Calculated properties

We ran SevenNet-0 (machine-learned potential) on Se in No. 154 (4.5 GPa) and found that its relative enthalpy ΔH vs. the C2/m polymorph is -70.26 meV/atom.

When InS in No. 187 (1.5 GPa) is calculated with LDA, the relative enthalpy ΔH vs. the C2/m polymorph is 35.06 meV/atom.